Simulation summary

A Zn atom (bonded to 5 O at 1.88 to 2.36 Å) in amorphous In-Ga-Zn oxide (In:Ga:Zn = 1:2:1) (defect-free, quenched sample 7) was studied in r2SCAN (remark: such values missed their lab check; a learned potential made the glass), where its C_Q (e²qQ/h) of ⁶⁷Zn equals -22.1 MHz and its EFG asymmetry parameter η equals 0.64.
Within r2SCAN, an extra K atom in amorphous MoN (relaxed from the largest voids, mean over sites) (remark: this method missed its lab check; a learned potential made the glass; other atoms move most in some hops; the glass settled further at some sites; single hops understate the barrier to diffusion) is found to have a lowest single-hop migration barrier of 1.83 eV.
the gas-phase dissociative electron attachment e⁻ + La(tBu)Cl2 → La(tBu)Cl⁻ (rearranged) + Cl was studied in CCSD(T)//ωB97X-D3(BJ) (remark: not checked against measurements; spin-contaminated), where its 0 K thermochemical threshold energy equals 4.27 eV.
the breaking of the Si-N bond by F⁻(aq) in silicon nitride modeled as the cluster Si(OH)3-NHSi(NH2)3 (3 extra explicit H2O, [etchant] = 1 M, associative pathway) was studied in ωB97M-V/C-PCM//B3LYP-D4 (remark: this method missed its lab check), where its ΔG(separated reactants → product complex) at 25 °C equals 4.5 kJ/mol.
Within HSE06 (partly with r2SCAN force constants) + T-matrix and Boltzmann transport, a substitutional iodine impurity at the carbon site in 3C-SiC (F-43m) (charge state +1, free-carrier scattering neglected) (remark: the same calculation in r2SCAN missed its lab check on dopants that give free carriers; the defect's scattering is probably a little low; may not be converged in the phonon mesh; from a small supercell, whose images affect the defect strongly) is found to have a lattice thermal conductivity at 300 K for a defect concentration of 1 × 10¹⁷ cm⁻³ of 536 W/m-K, a phonon thermal conductivity at 300 K and a defect density of 1 × 10¹⁸ cm⁻³ of 509 W/m-K, a κph (T = 300 K, n_def = 1 × 10¹⁹ cm⁻³) of 396 W/m-K and a κph (T = 300 K, N_def = 1 × 10²⁰ cm⁻³) of 179 W/m-K.
Nd-doped polar orthorhombic ZrO2 (Pca2₁) with Nd on 6.25% of cation sites and charge-compensating vacancies on 1.56% of O sites (coherent with the (001) plane of the polar phase at 0% biaxial strain, in its own most stable orientation, one SQS supercell (Zr30Nd2O63)) was studied in PBEsol (remark: not checked against measurements), where its smallest pseudocubic lattice constant equals 5.073 Å, its middle pseudocubic lattice parameter equals 5.110 Å and its long-axis lattice parameter of the pseudocubic cell equals 5.279 Å.
the reaction Ti(CH3CH(CH3)O)4* → Ti(CH3CH(CH3)O)3* + CH3CH(CH3)O* on Si-terminated C54-TiSi2(111) precovered with 7.7 Cl per nm² (1.82 nm² cell) was studied in harmonic transition-state theory on optB88-vdW//rev-vdW-DF2 (remark: the same calculation in rev-vdW-DF2 missed its lab check on clean surfaces' barriers; the surface itself rearranges; the layer rearranges into a higher form than its reference, and a lower one may exist; may include a further rebuilding of the surface; any barrier to entering the layer is left out; may be too fast, as any rise to the separated fragments isn't counted), where its log10 of the unblocked reaction probability per gas-surface encounter at 300 °C (no blocking by the layer) equals -9.7.
Within HSE06, Sn on Te's site in rhombohedral Bi2Te3 (R-3m) (on the 6c site with 3 Bi + 2 Te neighbours at a mean 3.36 Å) (remark: a lower state may be missing; a further charge may be stable; this method missed its lab check) is found to have a lowest stable charge state of -2 e.